{"formula": "In2AlNP2", "sg": "I-4m2", "xc": "PET-OMAD-S (machine-learned potential)", "volume [Å³ per atom]": 20.1}
{"formula": "V3Mo2", "sg": "I4/mmm", "xc": "hybrid DFT (HSE06)", "energy of formation [eV per atom]": -0.11}
{"formula": "KIrSe2", "sg": "P-3m1", "xc": "DFT (PBEsol)", "hole mass (harmonic mean over directions) [m_e]": 0.900, "shear modulus (Hill average) [GPa]": 34.50, "Young's modulus (Hill average) [GPa]": 87.62, "elastic constant C11 [GPa]": 134.9, "elastic constant C12 [GPa]": 47.73}
{"formula": "M-fergusonite LuNbO4", "xc": "DFT (r2SCAN)", "volume [Å³ per atom]": 11.9}
{"formula": "HfZnNiAl", "sg": "F-43m", "xc": "SevenNet-l3i5 (machine-learned potential)", "bulk modulus [GPa]": 122}
{"formula": "HfZrCo2As2", "sg": "P-4m2", "xc": "PET-OMat-S (machine-learned potential)", "energy of formation [eV per atom]": -0.85}
{"formula": "CsLi2VO4", "sg": "I-42m", "xc": "BLYP", "mean electronic relative permittivity": 3.252, "long-wavelength refractive index (mean over directions)": 1.803, "birefringence (extraordinary less ordinary index)": 0.034}
{"formula": "PdNiGa2", "sg": "P4/mmm", "xc": "vdW-DF-cx", "remark": "doubtful: it includes the strain energy of another functional's geometry", "energy of formation [eV per atom]": -0.49}
{"formula": "Cs2AgTaSe4", "sg": "Fddd", "case": "+2% uniaxial strain along [010]", "xc": "DFT (r2SCAN)", "energy relative to the unstrained cell [meV/atom]": 0.702, "uniaxial stress, positive in tension [GPa]": 0.308}
{"formula": "MgBe3P2N6", "sg": "P1", "xc": "PET-OMAD-S (machine-learned potential)", "volume [Å³ per atom]": 8.5}
{"formula": "GaAl2SbP2", "sg": "Cm", "xc": "M08-HX", "theoretical band gap [eV]": 3.32}
{"formula": "Ca3YPt4Cd2", "sg": "C2", "xc": "PET-OMAD-S (machine-learned potential)", "bulk modulus [GPa]": 86}
{"formula": "CaPtCN", "sg": "P4/nmm", "xc": "HISS", "theoretical band gap [eV]": 0.00}
{"formula": "CsRb2Au3Bi2", "sg": "R-3m", "xc": "SCAN", "volume [Å³ per atom]": 35.2}
{"formula": "AgZrPd2", "sg": "P4/mmm", "case": "lattice parameters set to MgZrPd2 values", "xc": "v2-sregTM", "theoretical band gap [eV]": 0.00}
{"formula": "Mg2NiZn", "sg": "Fm-3m", "xc": "optPBE-vdW", "volume [Å³ per atom]": 15.8}